First-principles data

Crystal & Symmetry & Case & Theory & Remark & Result \\
\hline
InF$_3$(01$\bar{1}$2) & - & ligand transfer F* + HBr → Br* + HF, which hands Br to a top In atom (originally bonded to 6 F), simulation cell with a 1.17 nm² cross-section parallel to the surface & HSE06-D3(BJ)//r²SCAN+rVV10 & r2SCAN+rVV10 missed its lab check on barriers; a more strongly bound state lies off this path & overall barrier (largest rise from any state to a later one, desorption included) 0.52 eV \\
nearest-neighbor O_Se–O_Se pair on opposite sides of a free-standing 2H-MoSe$_2$ monolayer & - & - & HSE06 & such sites, shapes and spins missed their lab check & net spin moment (charge 0) 0.0 μB; net spin moment (charge -1) 1 μB \\
amorphous InGaZnO4 with 6.9 OH per nm² & - & N atom (in C2H7GaNO; bonded to 2 C and Ga, and to Ga of the surface) of the adsorbed product of the step O-Ga(NMe2)2* + H2O → O-Ga(NMe2)(OH)* + HNMe2 (earlier: Ga(NMe2)3 monomer binds at O-H and loses NMe2 as HNMe2), coverage 0.86 per nm² & r²SCAN+rVV10 & one small patch, and a learned potential made the glass; the surface is metastable, as it has a lower form; the product may have lower forms & bond length N-C 1.47 Å; bond length N-Ga 2.01 Å; bond length N-Ga (to the surface) 2.01 Å; height above the adsorbate-free surface's top heavy atom 0.6 Å \\
bare bixbyite Y$_2$O$_3$(111) surface & - & ligand transfer O* + COF2 → O-COF* + F*, which hands F to a top Y atom (originally bonded to 5 O), simulation cell with a 1.94 nm² cross-section parallel to the surface & rev-vdW-DF2//r²SCAN+rVV10 & not checked against measurements; a halogen has also taken the site of a surface O; the ligand ends on another atom & reaction energy (from the separated reactants to the product, at the best site found) -3.94 eV \\
polar orthorhombic (Pca21) HfO$_2$ with La on 12.5% of the cation sites and compensating vacancies on 3.12% of the O sites & - & biaxially strained (+2%) (001) film, one Hf$_{28}$La$_4$O$_{62}$ special quasi-random supercell, monodomain state, direction 1 the long axis and direction 3 the polar axis, with P measured from fluorite & r²SCAN+rVV10 & the polar phase is strongly distorted & clamped-ion piezoelectric constant e33 0.41 C/m²; internal-strain part of the piezoelectric constant e33 -1.61 C/m²; clamped-ion elastic constant C33 406 GPa \\
reaction Si2H6* + F* → SiH3SiH2* + HF* on Si-terminated MnP-type RhSi(011) (axes b < a < c) precovered with 10.1 F per nm² & - & 1.58 nm² of surface per periodic cell & harmonic transition-state theory on rev-vdW-DF2 & this method missed its lab check on clean surfaces' barriers; the surface itself rearranges; an adsorbed state may be short-lived; the layer has a lower arrangement that the search missed; the barrier may be too high, as the path starts above the reactants' lowest state; the layer rearranges into a lower form than its reference; may include a further rebuilding of the surface; a lower path, on which other bonds change too, may exist & log10 of the forward rate constant in s⁻¹ (200 °C, per site at unit coverages) -17.5; log10 of the forward rate constant in s⁻¹ (300 °C, per site at unit coverages) -12.1; log10 of the forward rate constant in s⁻¹ (400 °C, per site at unit coverages) -8.3 \\
reaction chd* → cyclo[CH2CHCHCHCHCH]* + H* on Rh(111) precovered with 11.9 H per nm² & - & 1.01 nm² cell, chd: 1,3-cyclohexadiene & optB88-vdW//rev-vdW-DF2 & the same calculation in rev-vdW-DF2 missed its lab check on clean surfaces' barriers; any barrier to entering the layer is left out & energy of the transition state relative to the gas-phase reactant -1.27 eV \\
BeO & P63mc & cleavage on the (0001) plane, wurtzite structure, cut between atomic planes 1.65 Å apart, with Be outermost on one side and O on the other & r²SCAN & - & largest atomic magnetic moment (at a rigid opening of 2.6 Å) 0.28 μB; largest atomic magnetic moment (at a rigid opening of 3.6 Å) 0.32 μB \\
amorphous ternary oxide containing indium and zinc in a mole ratio of 1 to 2 & - & In atom (bonded to 5 O; 2.95 Å from the defect) at an O vacancy (charge +2; the missing O was bonded to 2 In and 2 Zn; nearest metals Zn at 2.3 Å, Zn at 2.3 Å, In at 2.7 Å, In at 3.0 Å and Zn at 3.0 Å) & r²SCAN & not checked against measurements; a learned potential made the glass; without the cell's charged background, about 0.2 eV higher per unit of positive charge; with the core hole its sign may differ & initial-state In 1s binding-energy shift (relative to its element's mean in the defect-free film) 0.42 eV; initial-state In 1s binding-energy shift (relative to the same atom without the defect) 0.28 eV \\
CH$_3$CH$_2$I* → C$_2$H$_5$* + I* on Cp-precovered Ru(0001) (1.9 Cp/nm²) & - & 1.59 nm² of surface per periodic cell & optB88-vdW//rev-vdW-DF2 & the same calculation in rev-vdW-DF2 missed its lab check on clean surfaces' barriers; any barrier to entering the layer is left out; further bonds break past the saddle & energy of the transition state relative to the gas-phase reactant -1.15 eV \\
Si & P63/mmc & hexagonal-diamond structure, in tension along [10-10], other stresses relaxed & HSE06 on r²SCAN geometries & the same calculation in r2SCAN missed its lab check & ideal tensile strength (estimated at r2SCAN's peak strain) 24.1 GPa \\
amorphous multicomponent oxide with In, Ga and Zn cations in a mole ratio of 4:2:3 & - & O atom (neighbours Ga at 1.81 Å (which has 3 O), Ga at 1.84 Å (4 O), Zn at 1.98 Å (4 O); 2.88 Å from the defect) at an O vacancy holding one H (charge -1; as H on metal; the missing O was bonded to 2 In and 1 Ga; nearest metals In at 1.8 Å, In at 1.8 Å, Ga at 2.1 Å, In at 3.1 Å and Ga at 3.2 Å) & r²SCAN ΔSCF & not checked against measurements; a learned potential made the glass; it may ionize in a larger cell; metals trap two of the electrons, and in HSE06 such forms are almost never as stable as charge +1; without the cell's charged background, about 0.2 eV higher per unit of positive charge & core-level O 1s binding-energy shift (relative to its element's mean in the defect-free film) 0.38 eV \\